Simulation summary

We ran r²SCAN on the Na_Si defect in zircon-type ZrSiO4 (remark: this charge state isn't settled) and found that its shortest Na–O separation, defect charge 0 is 1.99 Å, its Δr(Na) from the lattice site, q = 0 is 1.46 Å, its shortest Na–O separation, defect charge -2 is 1.95 Å, its Δr(Na) from the lattice site, q = -2 is 0.36 Å, its shortest Na–O separation, defect charge -3 is 1.96 Å and its Δr(Na) from the lattice site, q = -3 is 0.01 Å.